Compound; Case; Functional; Remark; Ground-state Bader charge of O [e]; O Bader charge (core-hole state, incl. hole charge) [e]; Number of electrons gained by the adsorbate on core-hole formation from Bader analysis, which overestimates the charge transfer; Spread of the O 1s initial-state shifts across like atoms (highest minus lowest) [eV]
bare (-111) surface of monoclinic HfO2; "O atom (in C3H5O2; bonded to C, and to Hf of the surface; one of 2 alike) of reacted EtCOOH (split into C3H5O2 (on Hf) and H (on O)), adsorbed at an areal density of 0.76/nm²"; r2SCAN on r2SCAN+rVV10 geometries; other products may be lower; -1.25; -0.73; 0.21; 0.20